Computed values

Compound & Symmetry & Case & Method & Result \\
\hline
ordered Sn0.25Ge0.5Si0.25O2 & C2, #5 & - & LAK & conduction-band effective mass 0.51 m_e \\
(11-20) PdNiAgIn2 surface & P3m1, #156 & 8.7 Å film & DFT (PBEsol) & E_surf 1.1 J/m² \\